gas-phase dissociative ionization e⁻ + Si(tBu)Cl3 → Si(tBu)Cl2 + Cl⁺ + 2 e⁻; PBE0-D3(BJ)//ωB97X-D3(BJ) (remark: not checked against measurements); 0 K thermochemical threshold energy: 17.66 eV
the gas-phase dissociative ionization e⁻ + SiCl2I → SiClI + Cl⁺ + 2 e⁻; ωB97M-V//ωB97X-D3(BJ) (remark: not checked against measurements); 0 K thermochemical threshold energy: 15.79 eV
the gas-phase dissociative electron attachment e⁻ + C6F12O → CF3CF2C(O)C(CF3)2 + F⁻, parent molecule: perfluoro(2-methyl-3-pentanone); ωB97M-V//ωB97X-D3(BJ) (remark: not checked against measurements); 0 K thermochemical threshold energy: 1.10 eV
gas-phase ion-pair formation e⁻ + TiCpCl → TiCp⁺ + Cl⁻ + e⁻; CCSD(T)//ωB97X-D3(BJ) (remark: not checked against measurements); 0 K thermochemical threshold energy: 7.57 eV
gas-phase dissociative ionization e⁻ + Zn(Me-amd) → Zn⁺ + Me-amd + 2 e⁻, Me-amd: N,N'-dimethylacetamidinato; ωB97M-V//ωB97X-D3(BJ) (remark: not checked against measurements); 0 K thermochemical threshold energy: 10.55 eV
gas-phase dissociative ionization e⁻ + Hdmae → (CH3)2NCH2CH2⁺ (rearranged) + OH + 2 e⁻, parent molecule: 2-dimethylaminoethanol; B2GP-PLYP-D3(BJ)//ωB97X-D3(BJ) (remark: this method's mean absolute error is over its lab check's limit); 0 K thermochemical threshold energy: 8.61 eV
gas-phase dissociative ionization e⁻ + Rh(dmae)2 → Rh(dmae)⁺ + dmae + 2 e⁻, dmae: 2-dimethylaminoethoxo; r2SCAN-D4//ωB97X-D3(BJ) (remark: not checked against measurements); 0 K thermochemical threshold energy: 10.83 eV
the gas-phase dissociative electron attachment e⁻ + AlH(NHMe) → Al(NHMe) + H⁻; r2SCAN-D4//ωB97X-D3(BJ) (remark: not checked against measurements); 0 K thermochemical threshold energy: 1.34 eV
gas-phase dissociative ionization e⁻ + ZnEt2(NH3) → ZnEt2⁺ + NH3 + 2 e⁻; r2SCAN-D4//ωB97X-D3(BJ) (remark: not checked against measurements); 0 K thermochemical threshold energy: 8.15 eV
dissociative electron attachment to gas-phase IrCl(NH2) forming NH2⁻ and IrCl; ωB97M-V//ωB97X-D3(BJ) (remark: not checked against measurements; a ground state's spin is unsure); 0 K thermochemical threshold energy: 2.70 eV
gas-phase dissociative ionization e⁻ + ZnF(acac) → Zn(acac)⁺ + F + 2 e⁻, acac: acetylacetonato; r2SCAN-D4//ωB97X-D3(BJ) (remark: not checked against measurements); 0 K thermochemical threshold energy: 12.17 eV
dissociative ionization of gaseous SiH2FCl into SiH2Cl + F⁺ + 2 e⁻ by electron impact; PBE0-D3(BJ)//ωB97X-D3(BJ) (remark: not checked against measurements); 0 K thermochemical threshold energy: 23.75 eV
the gas-phase dissociative electron attachment e⁻ + GaF3(NCMe) → GaF2(NCMe) + F⁻, NCMe: acetonitrile; r2SCAN-D4//ωB97X-D3(BJ) (remark: not checked against measurements); 0 K thermochemical threshold energy: 2.26 eV
reaction GeH(OH)3(g) + e⁻ → GeH(OH)2⁺(g) + OH(g) + 2e⁻; CCSD(T)//ωB97X-D3(BJ) (remark: not checked against measurements); 0 K thermochemical threshold energy: 12.03 eV
gas-phase dissociative electron attachment e⁻ + MgCl(OMe) → Mg(OMe) + Cl⁻; CCSD(T)//ωB97X-D3(BJ) (remark: not checked against measurements); 0 K thermochemical threshold energy: 1.27 eV
process e⁻ + Si(OH)4 → Si(OH)3⁻ + OH (DEA, gas phase); CCSD(T)//ωB97X-D3(BJ) (remark: not checked against measurements); 0 K thermochemical threshold energy: 4.57 eV
dipolar dissociation (DD) channel e⁻ + MoF2(NH2) → F⁻ + [MoF(NH2)]⁺ + e⁻ (gas phase); B2GP-PLYP-D3(BJ)//ωB97X-D3(BJ) (remark: not checked against measurements); 0 K thermochemical threshold energy: 9.84 eV
reaction HfCl2(NH2)2(g) + e⁻ → HfCl2(NH2)⁺(g) + NH2⁻(g) + e⁻; ωB97M-V//ωB97X-D3(BJ) (remark: not checked against measurements); 0 K thermochemical threshold energy: 11.05 eV
the gas-phase ion-pair formation e⁻ + PEt2 → PEt⁻ + C2H5⁺ + e⁻; CCSD(T)//ωB97X-D3(BJ) (remark: not checked against measurements); 0 K thermochemical threshold energy: 10.11 eV
the gas-phase dissociative electron attachment e⁻ + NbO2F → NbO2⁻ + F; B2GP-PLYP-D3(BJ)//ωB97X-D3(BJ) (remark: not checked against measurements); 0 K thermochemical threshold energy: 4.43 eV
dipolar dissociation (DD) channel e⁻ + RuF3Cl → Cl⁻ + [RuF3]⁺ + e⁻ (gas phase); PBE0-D3(BJ)//ωB97X-D3(BJ) (remark: not checked against measurements; a ground state's spin is unsure); 0 K thermochemical threshold energy: 9.57 eV
dissociative electron attachment to gas-phase TiH2F yielding H⁻ and TiHF; r2SCAN-D4//ωB97X-D3(BJ) (remark: not checked against measurements); 0 K thermochemical threshold energy: 1.97 eV
dipolar dissociation (DD) channel e⁻ + SiHCl2 → Cl⁻ + [SiHCl]⁺ + e⁻ (gas phase); B2GP-PLYP-D3(BJ)//ωB97X-D3(BJ) (remark: not checked against measurements); 0 K thermochemical threshold energy: 8.87 eV
dipolar dissociation (DD) channel e⁻ + BrNO → O⁻ + [NBr]⁺ + e⁻ (gas phase); r2SCAN-D4//ωB97X-D3(BJ) (remark: not checked against measurements); 0 K thermochemical threshold energy: 14.69 eV